Calculations on the band of the bend of OH bonded to Si (mixed with the motion of the slab's own bonds; the higher in wavenumber of 2 such; one mode per cell) on dried amorphous SiO2, with strained, exposed Si and 1.4 free OH per nm² (1.5 nm² cell) with rev-vdW-DF2 (remark: not checked against measurements; one small patch, and a learned potential made the glass) yield an infrared intensity (per cell, field normal to the surface) of 97 km/mol.
With DD-RSH-CAM, we obtain for selenium-site bismuth (Bi_Se) in ordered GeSe0.25S0.75 in P-1 (atomically ordered alloy) (remark: a charge may not be stable; this method missed its lab check on levels) a zero phonon line (electron capture at charge 0) of 1.01 eV, a relaxation energy (electron capture at charge 0) of 0.25 eV, a mean phonon energy (electron capture at charge 0) of 18 meV, a lower bound on the Huang Rhys factor (electron capture at charge 0) of 14.2, a classical barrier to nonradiative capture (electron capture at charge 0) of 0.56 eV and an emission peak if radiative (electron capture at charge 0) of 0.76 eV.
With HSE06 ΔSCF on r2SCAN geometries, we obtain for an O atom (of a hydroxyl; neighbours Zn at 2.00 Å (which has 4 O), Zn at 2.08 Å (4 O), Zn at 2.10 Å (4 O); H at 0.972 Å; 0.97 Å from the defect) at interstitial H (charge -1; as a hydroxyl; nearest metals In at 2.5 Å, Zn at 2.5 Å, Zn at 2.6 Å, Zn at 2.6 Å and Zn at 2.7 Å) in amorphous In-Zn oxide (In:Zn = 1:3) (remark: a learned potential made the glass; it may ionize in a larger cell; metals trap two of the electrons, and in HSE06 such forms are almost never as stable as charge +1; includes a lasting rearrangement of the glass; without the cell's charged background, about 0.2 eV higher per unit of positive charge) a core-level O 1s binding-energy shift (relative to its element's mean in the defect-free film) of 1.59 eV.
With TASK on r2SCAN geometries, we obtain for BAs (F-43m) with Si on 6.25% of the As sites (2.3×10²¹ cm⁻³) (periodic array of neutral dopants, at the undoped r2SCAN lattice, no spin-orbit coupling) (remark: not checked against measurements) a dopant scattering potential for holes (rms matrix element times cell volume, between states 0.93 Å⁻¹ apart and 0.52 eV from the band edge) of 62 eV Å³.
With HSE06 ΔSCF, we obtain for an N atom (bonded to 3 Si at 1.76 to 1.80 Å; 5.1 Å from the defect's centre; 2.9 Å into the amorphous Si3N4 from the other interface) at an N vacancy (charge 0; spin moment 1 μB; 4.2 Å into the amorphous Si3N4 from the interface) in a stack of Si3N4/Si(111) stack (remark: atoms' shifts narrowly missed their lab check; one small model of the interface; the mean of any spin-split line; atoms move off their sites) a core-level N 1s binding-energy shift (relative to the mean line inside the amorphous Si3N4 without the defect) of 0.15 eV.
Calculations on an iodine substitutional (I_C) in diamond (carbon) (charge state +2, 1 unpaired electron, free-carrier scattering neglected, defect concentration 1 × 10²⁰ cm⁻³) with HSE06 (partly with r2SCAN force constants) + T-matrix and Boltzmann transport (remark: the same calculation in r2SCAN missed its lab check on dopants that give free carriers; leaves out scattering by the defect's spin or reorientation; from a small supercell, whose images affect the defect strongly) yield a reduction of the lattice thermal conductivity at 300 K of 87 % and an added thermal resistivity at 300 K of 2.5 m K/kW.
With PBEsol (partly with r2SCAN force constants) + T-matrix and Boltzmann transport, we obtain for magnesium-site hafnium (Hf_Mg) in rocksalt magnesium oxide (charge state +1, 1 unpaired electron, free-carrier scattering neglected, defect concentration 1 × 10²⁰ cm⁻³) (remark: the same calculation in r2SCAN missed its lab check on dopants that give free carriers; leaves out scattering by the defect's spin or reorientation; the force constants are rough; sensitive to a small gap between the defect's levels) a lattice thermal conductivity at 300 K (with only the defect's mass change) of 42.3 W/(m K).
Calculations on the ligand transfer F* + HCOOH → HCOO* + HF, which hands HCOO to a top Zr atom (originally bonded to 5 F and 3 O) on fluorinated m-ZrO2(-111), F areal density 18.0 × 10¹⁴ cm⁻² (1.33 nm² slab cell) with ωB97M-V//r2SCAN+rVV10 (remark: r2SCAN+rVV10 missed its lab check on barriers; the starting site has a lower form; the surface is metastable, as it has a lower form) yield an activation barrier (from the adsorbed state) of 0.89 eV, a transition-state energy (relative to the separated reactants) of -0.35 eV and a reverse barrier (from the adsorbed products) of 0.03 eV.
Calculations on the reaction Pb* + 2 F* + HNMe2(g) → Pb vacancy + PbF(NMe2)(g) + HF(g) at a top Pb atom (originally bonded to 7 F) on (111) surface of β-PbF2 (1.35 nm² slab cell) with r2SCAN+rVV10 (remark: this method missed its lab check on which materials etch; may include a rearrangement of the surface; the vacancy's form may be peculiar to r2SCAN+rVV10) yield an overall reaction energy per atom removed of 3.53 eV.
Calculations on cobalt in P63/mmc (tensile axis ∥ [2-1-13], all other σ_ij = 0) with RPBE (remark: the same calculation in PBEsol missed its lab check; in PBEsol an instability sets in before the peak) yield an ideal tensile strength (first peak of the true stress) of 15.5 GPa.
Calculations on a pair made of tungsten-site rhenium and hydrogen at an interstitial site (Re_W–H_i) in 2H-tungsten diselenide (2H stacking, cell parameters taken from experiment, defect charge 0) with r²SCAN yield a Bader charge of Se (mean over 2 atoms 4.7 Å from the defect's centre) of -0.54 e.
Calculations on an O atom (bonded to 4 In; 3.55 Å from the defect) at an O vacancy (charge 0; the missing O was bonded to 3 In; nearest metals In at 2.1 Å, In at 2.2 Å, In at 2.8 Å, In at 3.6 Å and In at 3.6 Å) in amorphous In-Ga-Zn-O (In:Ga:Zn = 10:1:1) with HSE06 on r2SCAN geometries (remark: such values missed their lab check; a learned potential made the glass; it may ionize in a larger cell; includes a lasting rearrangement of the glass; the sign means little, as η is near 1) yield a quadrupole coupling C_Q of ¹⁷O of -0.90 MHz.
Calculations on (111) cleavage of CuBe in Pm-3m with r²SCAN (remark: this method missed its lab check; leaves out plastic flow and lattice trapping) yield a Griffith mode-I fracture toughness (lowest over the crack front's directions) of 1.03 MPa m^0.5 and a Griffith mode-I fracture toughness (highest over the crack front's directions) of 1.07 MPa m^0.5.
With rev-vdW-DF2, we obtain for Mo((CH3)3CN)2(N(CH3)2)2 adsorbed on Si-terminated tetragonal MoSi2(112) precovered with 19.4 Mo per nm² (slab cell with a surface area of 1.65 nm²) (remark: an adsorbed state may be short-lived) a shortest bond from adsorbate Mo to surface Mo of 2.70 Å, a shortest bond from adsorbate C to surface Mo of 2.51 Å, a shortest bond from adsorbate H to surface Mo of 2.09 Å, a shortest bond from adsorbate N to surface Mo of 2.03 Å, a longest C-C bond length within the adsorbate of 1.55 Å and a longest Mo-N bond length within the adsorbate of 2.35 Å.
With r²SCAN, we obtain for an O atom (bonded to 3 Ga at 1.83 to 1.89 Å) (the higher in coupling of 2 such) in amorphous Ga-Zn oxide (Ga:Zn = 5:1) (defect-free, quenched sample 8) (remark: such values missed their lab check; a learned potential made the glass) a quadrupole coupling C_Q of ¹⁷O of 6.59 MHz and a field-gradient asymmetry η of 0.33.
Calculations on the reaction Rh(MeCp)(chd)* + H* → Rh(chd)* + MeCpH* on Rh(111) precovered with 10.2 H per nm² (1.57 nm² cell, MeCpH: 1-methylcyclopentadiene, chd: 1,3-cyclohexadiene) with optB88-vdW//rev-vdW-DF2 (remark: the same calculation in rev-vdW-DF2 missed its lab check on clean surfaces' barriers; the path may rise further; the barrier may be too low, as DFT didn't follow the whole path; only an estimate, as no saddle converged) yield an activation barrier from the separately adsorbed reactants of 0.56 eV.